Simulation summary

Compound	Symmetry	Method	Result	measured
cubic W₂CsO₆	Fd3̄m	r2SCAN	mass density 7.19 g/cm³; energy relative to competing phases 28 meV per atom; energy of cohesion 6.09 eV atom⁻¹; DOS at the Fermi level 0.49 per eV per atom	-
tetragonal PdCo₂Ca₃N₂	P4̄m2	r2SCAN	mass density 4.65 g/cm³; energy relative to competing phases 29 meV per atom; energy of cohesion 4.36 eV atom⁻¹; DOS at the Fermi level 0.09 per eV per atom	-
MgCr3N4	Cmmm	r2SCAN	mass density 5.48 g/cm³; energy relative to competing phases 5 meV per atom; energy of cohesion 4.78 eV atom⁻¹; DOS at the Fermi level 0.33 per eV per atom	-
cubic Ta₃Bi₂Ag₂La₂Sb₃O₂₂	P23	r2SCAN	mass density 8.13 g/cm³; energy of cohesion 5.52 eV atom⁻¹	-
orthorhombic HfSe₅	Cmcm	r²SCAN+D4	mass density 6.02 g/cm³; energy relative to competing phases 27 meV per atom; DOS at the Fermi level 0.00 per eV per atom	-
rhombohedral Ga₃Co₃Ge	R3̄m	r2SCAN	mass density 8.40 g/cm³; energy relative to competing phases 73 meV per atom; energy of cohesion 3.89 eV atom⁻¹; DOS at the Fermi level 0.40 per eV per atom	-
orthorhombic Y₂Ge₅	Pmmn	r2SCAN	mass density 6.10 g/cm³; energy relative to competing phases 38 meV per atom; energy of cohesion 4.50 eV atom⁻¹; DOS at the Fermi level 0.33 per eV per atom	-
hexagonal NiLaO₃	P6̄2c	r2SCAN	mass density 7.11 g/cm³; energy relative to competing phases 50 meV per atom; energy of cohesion 5.86 eV atom⁻¹; DOS at the Fermi level 0.06 per eV per atom	NiLaO3 (perovskite, R-3c): density 7.212 g/cm³ (from unit-cell volume)
orthorhombic Mo₂HfMnZn₂Ba₆O₁₈	Immm	r2SCAN	mass density 6.92 g/cm³; energy relative to competing phases 30 meV per atom; energy of cohesion 5.65 eV atom⁻¹	-
Li3GaGeSe5	Cc	r²SCAN+rVV10	mass density 3.97 g/cm³; energy relative to competing phases 7 meV per atom; energy of cohesion 3.48 eV atom⁻¹	-
hexagonal ThBaAs₂	P6₃/mmc	r2SCAN	mass density 6.76 g/cm³; energy relative to competing phases 5 meV per atom; energy of cohesion 5.02 eV atom⁻¹	-
tetragonal Al₆GaFe₄	I4mm	r2SCAN	mass density 5.06 g/cm³; energy relative to competing phases 99 meV per atom; energy of cohesion 4.05 eV atom⁻¹; DOS at the Fermi level 0.27 per eV per atom	-